Simulation summary

Crystal  Symmetry  Case  Theory  Remark  Result
Zr2Ti5N7  I4/mmm  W substituting for Ti (site 3 of 3), 10% W  HISS  -  density of states N(E) averaged over approximately E_F ± 0.4 eV 0.280 states/eV per atom
CaPd₂Zn₂  No. 139  neutral zinc-site vacancy (4-fold site), 30-atom supercell  r2SCAN  -  density of states N(E) averaged over approximately E_F ± 0.4 eV 0.306 states/eV per atom
LaScNi₂Sn₂  No. 164  -  HSE06  -  density of states N(E) averaged over approximately E_F ± 0.4 eV 0.367 states/eV per atom; arithmetic mean of the Voigt and Reuss shear moduli 50.31 GPa; isotropic Young's modulus in the Voigt–Reuss–Hill (VRH) scheme 127.7 GPa; elastic constant C11 181.7 GPa; elastic constant C12 81.77 GPa; elastic constant C13 44.31 GPa
D022 NbAl₃  No. 139  mercury substitutional on aluminum (site 2 of 2), 1 out of 27  AM05  -  density of states N(E) averaged over approximately E_F ± 0.4 eV 0.227 states/eV per atom
La₅SnTe₄  No. 87  yttrium substitutional on lanthanum (next to 1 Sn and 5 Te), 1 out of 15  HSE06  -  density of states N(E) averaged over approximately E_F ± 0.4 eV 0.436 states/eV per atom
Co₅Pt₂Pd  No. 25  gold substitutional on platinum (next to 6 Co, 4 Pd and 2 Pt), 1 out of 8  r2SCAN  -  density of states N(E) averaged over approximately E_F ± 0.4 eV 0.818 states/eV per atom; spin polarization ratio near the Fermi energy -64.31 %; M_tot per cell 43.25 Bohr magnetons; largest local spin magnetic moment μ_spin 2.127 Bohr magnetons
V₃Fe  No. 223  zinc substitutional on iron, 1 out of 8  HSE06  -  density of states N(E) averaged over approximately E_F ± 0.4 eV 0.498 states/eV per atom
CaMg₅La₂  No. 12  neutral magnesium-site vacancy (next to 4 Ca and 8 Mg), 32-atom supercell  PBEsol  -  density of states N(E) averaged over approximately E_F ± 0.4 eV 0.893 states/eV per atom
CeZn2Al2  I4/mmm  -  mBEEF  -  density of states N(E) averaged over approximately E_F ± 0.4 eV 0.954 states/eV per atom; spin polarization ratio near the Fermi energy 66.28 %; largest local spin magnetic moment μ_spin 0.883 Bohr magnetons
LiRuBi₂O₆  No. 14  tin substitutional on bismuth, 1 out of 8  PBEsol  not the ground state; doubtful: the moment doesn't fit the electron count, so bands are partly filled on this k-mesh  density of states N(E) averaged over approximately E_F ± 0.4 eV 0.333 states/eV per atom; spin polarization ratio near the Fermi energy -18.67 %; M_tot per cell 9.884 Bohr magnetons; largest local spin magnetic moment μ_spin 1.373 Bohr magnetons
TiNb₃  No. 225  scandium substitutional on titanium, 1 out of 8  v2-sregTM  -  density of states N(E) averaged over approximately E_F ± 0.4 eV 1.635 states/eV per atom
Ti₃ZnC₂  No. 194  magnesium substitutional on titanium (3-fold site), 1 out of 24  r2SCAN+SOC  -  density of states N(E) averaged over approximately E_F ± 0.4 eV 0.433 states/eV per atom
Ba4Zn4N  I4/mmm  Sr substituting for Ba, 1 in 16  HSE03  -  density of states N(E) averaged over approximately E_F ± 0.4 eV 0.652 states/eV per atom
LuAuAl  P31m  Y substituting for Lu, 1 in 9  LDA  -  density of states N(E) averaged over approximately E_F ± 0.4 eV 0.505 states/eV per atom
Ca₂Sc₂Sb₂P  No. 139  neutral antisite phosphorus on the antimony sublattice, 35-atom supercell  HSE06  -  density of states N(E) averaged over approximately E_F ± 0.4 eV 0.433 states/eV per atom
MgLa7  Fm-3m  neutral Mg-on-La antisite (next to 12 La), 32-atom cell  PBEsol  -  density of states N(E) averaged over approximately E_F ± 0.4 eV 1.299 states/eV per atom
Mg₂YPd₅  No. 139  -  PBEsol  -  density of states N(E) averaged over approximately E_F ± 0.4 eV 0.336 states/eV per atom
AlB2-type YB₂  -  lutetium substitutional on yttrium, 1 out of 8  r2SCAN+rVV10  -  density of states N(E) averaged over approximately E_F ± 0.4 eV 0.282 states/eV per atom
BaIrRhP₂  No. 119  neutral antisite iridium on the rhodium sublattice, 25-atom supercell  PBEsol  -  density of states N(E) averaged over approximately E_F ± 0.4 eV 0.501 states/eV per atom
AgSnBi  R-3m  -  HSE06  -  density of states N(E) averaged over approximately E_F ± 0.4 eV 0.233 states/eV per atom
CrB₂  No. 194  neutral chromium-site vacancy, 48-atom supercell  MS1  -  density of states N(E) averaged over approximately E_F ± 0.4 eV 0.321 states/eV per atom
ZrPd₃Ge₂  No. 26  -  MS0  -  density of states N(E) averaged over approximately E_F ± 0.4 eV 0.533 states/eV per atom
Y₆P₂As₃Sb  No. 12  -  HSE06  -  density of states N(E) averaged over approximately E_F ± 0.4 eV 0.076 states/eV per atom
Ca4AgAu2Bi  R-3m  -  vdW-DF-cx  -  density of states N(E) averaged over approximately E_F ± 0.4 eV 0.509 states/eV per atom; formation energy referenced to the R-3m phases of Ca₄Ag₃Bi and Ca₄Au₃Bi 0.060 meV atom⁻¹